[DFT (r2SCAN)] YSc₅AlN₇ in R3m, -3% uniaxial deformation along [11̄00], cell otherwise fixed: strain-induced change in total energy = 13.83 meV atom⁻¹, σ_uniaxial (tensile > 0) = -13.35 GPa
[PET-OMat-S (machine-learned potential)] WCoPt in Imm2, -1% uniaxial strain along [010]: strain-induced change in total energy = 0.648 meV atom⁻¹, σ_uniaxial (tensile > 0) = -1.386 GPa